Simulation summary

BiTeO3I (P2_1/c, #14), neutral oxygen vacancy (V_O) (site 1 of 3), 24-atom host supercell; DD-r2SCANH; calculated widest gap near the Fermi level 3.130 eV; calculated gap between filled and empty levels 3.130 eV
GeSi13 (R3, #146), aluminum at the silicon position (Al_Si) (site 2 of 5), 1 in every 39 substituted; DFT-HSE06; calculated widest gap near the Fermi level 0.955 eV; calculated gap between filled and empty levels 0.000 eV
ScPt2In (P4/mmm), (110) surface, 12.1 Å film; r2SCAN+SOC; surface energy 0.94 J/m2
Ta2Pt2AlIn (P-4m2, #115); DFT-PBEsol; shear modulus (Hill average) 78.16 GPa; Young's modulus (Hill average) 205.2 GPa; energy of mixing from TaPtAl and TaPtIn in the F-43m structure 2.718 meV/atom; Poisson's ratio (Hill average) 0.313; longitudinal speed of sound in a polycrystal 4.686 km/s; transverse speed of sound in a polycrystal 2.446 km/s
Pt5Cu (P4/mmm, #123); DFT-HSE06 (remark: doubtful: it includes the strain energy of another functional's geometry); energy of formation -0.07 eV/atom
Sr4Bi2Sb (I-42d), neutral Bi vacancy, 28-atom cell; DFT-r2SCAN; mean outward shift of the defect site's first shell of neighbours 0.214 Å; largest shift of a host atom 0.283 Å
YMnSiN (P4/nmm, #129); DFT-PBEsol; net moment 0.30 μB/atom
Sc3RhAl3Si2(10-10) slab (P-62m, #189), thickness t = 5.7 Å; vdW-DF3-opt2 (remark: doubtful: it includes the strain energy of another functional's geometry); surface energy 1.73 J/m2
Hf6Al2N (Fm-3m, #225); DFT-r2SCAN; density of states within about 0.4 eV of the Fermi level 0.748 states/eV per atom
AgSn4Se5(110) slab (I4/m, #87), thickness t = 13.0 Å; DFT-HSE06; density of states within about 0.2 eV of the Fermi level 0.286 states/eV per atom
fergusonite lutetium orthotantalate (C2/c, #15), manganese at the tantalum position (Mn_Ta), 1 in every 4 substituted; DFT-r2SCAN; net spin moment of the cell 2 μB; largest spin moment on one atom 1.642 μB
Cd3Hg3S2Te4 (Pm), neutral Te vacancy (site 2 of 4), 24-atom cell, from the pure elements; DFT-r2SCAN; defect formation energy 1.57 eV